DFT results

| Compound | System | Functional | Remark | Result |
|---|---|---|---|---|
| (0001)-oriented Ru with a (2×2) superstructure of hcp-bound O (one O per four surface Ru atoms) | reaction aniline → NHPh* + H* (by N-H scission, with the H going to the surface's O), 10 Pa gas pressure, 1.01 nm² cell | transition-state theory on optB88-vdW//r2SCAN+rVV10 | r2SCAN+rVV10 missed its lab check on sticking probabilities; the product can fall back, so it assumes a further step that takes 1 s; the saddle may be that of another motion; with estimated vibrations | log₁₀ of the net reaction rate per surface site (s⁻¹) at 150 °C, side reactions ignored -8.7; log₁₀ of the net reaction rate per surface site (s⁻¹) at 250 °C, side reactions ignored -7.1; log₁₀ of the net reaction rate per surface site (s⁻¹) at 350 °C, side reactions ignored -7.3; log₁₀ of the net reaction rate per surface site (s⁻¹) at 450 °C, side reactions ignored -8.2 |
| amorphous HfO2 with 6.7 OH/nm² | reaction [CH3S]* + Hf(NMe2)4 → NMe2* + [CH3S]Hf(NMe2)3 (Hf(NMe2)4 = tetrakis(dimethylamido)hafnium) at a full inhibitor layer of methanethiol (bound by MeSH + OH* → CH3S* + H2O; 3.3 per nm²), 10 Pa gas pressure, 1.19 nm² cell | transition-state theory on r2SCAN+rVV10 | not checked against measurements; from a constrained structure, not a true saddle; one patch of a glass that a learned potential made; the products lie above the transition state; the separated products may be too high; with estimated vibrations | log₁₀ of the net reaction rate per surface site (s⁻¹) at 150 °C, side reactions ignored -5.6; log₁₀ of the net reaction rate per surface site (s⁻¹) at 250 °C, side reactions ignored -6.0; log₁₀ of the net reaction rate per surface site (s⁻¹) at 350 °C, side reactions ignored -6.2 |
| amorphous SiO2 with 4.1 OH/nm² | reaction O-[C3H9Si]* + HfCp2Cl2 → O-Hf(C5H5)2Cl* + [C3H9Si]Cl (HfCp2Cl2 = dichlorobis(cyclopentadienyl)hafnium) at a full inhibitor layer of (dimethylamino)trimethylsilane (bound by SiMe3(NMe2) + H* → SiC3H9* + C2H7N; 2.8 per nm²), 10 Pa gas pressure, 1.45 nm² cell | transition-state theory on r2SCAN+rVV10 | not checked against measurements; a higher saddle may lie on the way; one patch of a glass that a learned potential made; the slab has a lower form; with estimated vibrations | log₁₀ of the net reaction rate per surface site (s⁻¹) at 150 °C, side reactions ignored -28.7; log₁₀ of the net reaction rate per surface site (s⁻¹) at 250 °C, side reactions ignored -23.9; log₁₀ of the net reaction rate per surface site (s⁻¹) at 350 °C, side reactions ignored -20.5 |
| clean Cu(111) surface | reaction EtSH → SH* + C2H5* (EtSH = ethanethiol), 10 Pa gas pressure, 0.88 nm² cell | transition-state theory on r2SCAN+rVV10 | this method missed its lab check on sticking probabilities; the product can fall back, so it assumes a further step that takes 1 s; with estimated vibrations | log₁₀ of the net reaction rate per surface site (s⁻¹) at 150 °C, side reactions ignored 0.1; log₁₀ of the net reaction rate per surface site (s⁻¹) at 250 °C, side reactions ignored -2.0; log₁₀ of the net reaction rate per surface site (s⁻¹) at 350 °C, side reactions ignored -3.7; log₁₀ of the net reaction rate per surface site (s⁻¹) at 450 °C, side reactions ignored -4.9 |
| amorphous TiO2 with 4.1 OH/nm² | reaction O-H* + MoO2(acac)2 → O-MoO2(acac)* + Hacac (MoO2(acac)2 = bis(acetylacetonato)dioxomolybdenum), 10 Pa gas pressure, 1.46 nm² cell | transition-state theory on ωB97M-V//r2SCAN+rVV10 | r2SCAN+rVV10 missed its lab check on sticking probabilities; a lower path may exist; a lower, reacted state exists; one patch of a glass that a learned potential made; the saddle may be that of another motion; with estimated vibrations | log₁₀ of the net reaction rate per surface site (s⁻¹) at 150 °C, side reactions ignored 2.6; log₁₀ of the net reaction rate per surface site (s⁻¹) at 250 °C, side reactions ignored 3.5; log₁₀ of the net reaction rate per surface site (s⁻¹) at 350 °C, side reactions ignored 2.4; log₁₀ of the net reaction rate per surface site (s⁻¹) at 450 °C, side reactions ignored 1.6 |
| amorphous Si3N4 with 4.3 NH2 and 4.3 NH per nm² | reaction Mo(MeCp)(CO)2(NO) → Mo(MeCp)(CO)(NO)* + CO (Mo(MeCp)(CO)2(NO) = dicarbonyl(methylcyclopentadienyl)(nitrosyl)molybdenum) at a full inhibitor layer of acetic acid (bound by AcOH + NH2* → C2H3O2* + NH3; 4.3 per nm²), less one molecule per cell,, 1.16 nm² cell, gas at 10 Pa | transition-state theory on HSE06-D3(BJ)//r2SCAN+rVV10 | not checked against measurements; its edge-sharing tetrahedra may be unusually reactive; one patch of a glass that a learned potential made; the slab has a lower form; with estimated vibrations | log₁₀ of the net reaction rate per surface site (s⁻¹) at 150 °C, side reactions ignored -15.6; log₁₀ of the net reaction rate per surface site (s⁻¹) at 250 °C, side reactions ignored -13.0; log₁₀ of the net reaction rate per surface site (s⁻¹) at 350 °C, side reactions ignored -11.2 |
| Cu native-oxide surrogate, Cu2O(100) with 5.6 bridging OH per square nanometer | reaction [C4H9O3P]H* + Hf(NMe2)4 → [C4H9O3P]Hf(NMe2)3* + HNMe2 (Hf(NMe2)4 = tetrakis(dimethylamido)hafnium) at a full inhibitor layer of butylphosphonic acid (bound by BuPO3H2 + OH* → PC4H10O3* + H2O; 5.6 per nm²), 10 Pa gas pressure, 1.43 nm² cell | transition-state theory on HSE06-D3(BJ)//r2SCAN+rVV10 | not checked against measurements; from a constrained structure, not a true saddle; the final products' energy is unknown; with estimated vibrations | log₁₀ of the net reaction rate per surface site (s⁻¹) at 150 °C, side reactions ignored -68.6; log₁₀ of the net reaction rate per surface site (s⁻¹) at 250 °C, side reactions ignored -56.5; log₁₀ of the net reaction rate per surface site (s⁻¹) at 350 °C, side reactions ignored -48.3 |
| Si(100)-(2×1):H with one H per dimer atom | reaction [C4H9O3P]H* + MoO2Cl2 → [C4H9O3P]MoO2Cl* + HCl at a full inhibitor layer of butylphosphonic acid (bound by BuPO3H2 + H* → PC4H10O3* + H2; 5.1 per nm²), 10 Pa gas pressure, 1.18 nm² cell | transition-state theory on optB88-vdW//r2SCAN+rVV10 | not checked against measurements; a chelated product may be lower; from a constrained structure, not a true saddle; the products lie above the transition state; with estimated vibrations | log₁₀ of the net reaction rate per surface site (s⁻¹) at 250 °C, side reactions ignored -12.1; log₁₀ of the net reaction rate per surface site (s⁻¹) at 400 °C, side reactions ignored -9.1; log₁₀ of the net reaction rate per surface site (s⁻¹) at 550 °C, side reactions ignored -7.1 |